| compound | space group | theory | result | experimental value |
|---|---|---|---|---|
| tetragonal Mg₂Rh | I4/mmm, no. 139 | phonons alone in PBEsol, at 300 K | mean free path of electrons at 300 K 21.4 nm | - |
| gamma-TiAl | P4/mmm, no. 123 | GGA-PBEsol | density 3.94 g/cm³; states at Fermi level 0.90 per eV per atom | TiAl (γ, L1_0, P4/mmm): density 3.837 g/cm³ |
| Cs2RbYF6 | Fm-3m | r²SCAN | density 4.09 g/cm³; energy above competing phases 11 meV/atom; cohesive energy 4.72 eV/atom | - |
| CeBeB | P-62m | r²SCAN | volume 15 Å³/atom | - |